Computed values

CH2CCHCC adsorbed on Al/Ni-terminated NiAl(110) by r2SCAN+rVV10//rev-vdW-DF2 (remark: the same calculation in rev-vdW-DF2 missed its lab check) => formation energy (against CH4(g) and H2(g)) 7.44 eV
substrate-free ZrO2 film with a thickness of 3 cation layers, cut parallel to the (111) plane of the polar Pca21 crystal, polar c axis, 1 O²⁻ moved from the negative face to the positive face per 1×2 surface supercell of 92 Å² by HSE06 on r2SCAN+rVV10 geometries (remark: not checked against measurements; the k-mesh can miss a band edge) => ionisation energy (polarization's positive face) 7.66 eV, ionisation energy (polarization's negative face) 7.50 eV, electron affinity (polarization's positive face) 2.44 eV, electron affinity (polarization's negative face) 2.29 eV, computed band gap (counting any surface states) 5.21 eV